Computed values

With CCSD(T)//ωB97X-D3(BJ), we obtain for gas-phase abstraction from AlCl3 by SiCl3 to form AlCl2 and SiCl4 (remark: the same calculation in ωB97M-V missed its lab check on activation energies) a ΔH‡ (298 K, doublet path, vs. separated reactants) of 44.0 kJ mol⁻¹.
Calculations on the gas-phase conversion of TiI4 to Ti(SiH3)I3 via silylation by Si2H6 with release of SiH3I with ωB97M-V//ωB97X-D3(BJ) (remark: not checked against measurements) yield an activation enthalpy at 298 K relative to the separated reactants on the singlet surface of 149.1 kJ mol⁻¹.